DFT results

Crystal	Symmetry	System	Method	Energy relative to the unstrained cell [meV/atom]	Mean in-plane stress, positive in tension [GPa]
Ga6As3PSb2	P1	+3% biaxial strain in the (001) plane, other dimensions held	PET-OMat-S (machine-learned potential)	18.29	3.620